First-principles data

formula; space group; case; theory; remark; result
MgLu2TiO6; P21/c; Sc substituting for Ti, 1 in 4; DFT (r2SCAN); -; "M_tot per cell 0.992 μB; maximum spin magnetic moment on a single atom 0.101 μB"
ZrIrAs; Imm2; neutral zirconium-on-arsenic antisite, 24-site supercell; DFT (r2SCAN); -; "avg. 1NN radial relaxation around the defect (+ outward, − inward) -0.016 angstrom; maximum host-atom displacement 0.382 angstrom"
Rb3Tl2AgO2S; P-4m2; -; DFT (r2SCAN); doubtful: the cell and its end members may not have kept one structure; ΔE_mix vs. P4/mmm Rb5AgO2S and P4/mmm Tl5AgO2S -11.86 meV atom⁻¹
ordered Ga0.25Al0.75N; P-4m2; mercury at the aluminum position (site 2 of 2), 1 out of 24; TM; doubtful: it includes the strain energy of another functional's geometry; substitution energy E_sub 7.0 eV
ordered Sr0.75Ca0.25FeO3; P4/mmm; neutral strontium-site vacancy (site 2 of 3), 40-site supercell; HSE12s; doubtful; M_tot per cell 30 μB
ordered MgHf0.5Zr1.5In; Fmmm; -; hybrid DFT (HSE06); -; mean atomic volume 22 Å³ per atom
Mo3Ni; Pm-3n; cobalt at the nickel position, 1 out of 8; DFT (r2SCAN); -; "unit cell dimension a 4.856 angstrom; average distance from the dopant site to its 12 nearest neighbors 2.712 angstrom; change in cell volume per atom -0.050 %"
Cu2ZrS3; Cm; -; DFT (r2SCAN); -; mean atomic volume 18 Å³ per atom
ordered Hf1.5Ti0.5NiSi2; Amm2; -; DFT (r2SCAN); -; K_0 169 GPa
(101) Rb2TeCl2Br4 surface; I4/m; 12.2 Å thick; HSEsol+SOC; -; EA 3.8 eV
(010) Co4PdNi surface; Amm2; 3.8 Å thick; PBEsol+DMFT; -; "maximum PM-phase persistent d-shell moment 1.749 μB; highest instantaneous on-site magnetic moment of the d electrons 1.936 μB"
Ca5MgTe4S2; C2/m; -; SevenNet-l3i5 (machine-learned potential); -; mean atomic volume 29 Å³ per atom